{"compound": "MnIrGa", "space_group": "I4mm", "system": "on the lattice of MnCoGa", "method": "DFT-PBEsol", "total magnetic moment per atom [Bohr magnetons per atom]": 0.8}